Sr2Zr2Sb2OF2 (I4/mmm), neutral F interstitial, 36-atom cell by GGA-PBEsol -> density of electronic states g(E) within roughly 0.4 eV on either side of the Fermi level 0.283 states/eV per atom
trigonal Ti2Se3 (P-31c), neutral titanium vacancy (site 1 of 3), 40-atom cell by r²SCAN -> density of electronic states g(E) within roughly 0.4 eV on either side of the Fermi level 0.558 states/eV per atom